Simulation summary

Within r²SCAN, RbFr₃BrCl₃ [Amm2] is found to have an enthalpy of formation of -2.13 eV atom⁻¹.
Within PET-OMat-S (machine-learned potential), RhAu5 [C2/m] is found to have an enthalpy of formation of 0.06 eV atom⁻¹.
V5W2 [R-3m] was studied in HSE, where its enthalpy of formation equals -0.06 eV atom⁻¹.
Zn₂CdMg₂S₅ [I4̄m2] was studied in GGA-PBEsol, where its enthalpy of formation equals -1.00 eV atom⁻¹.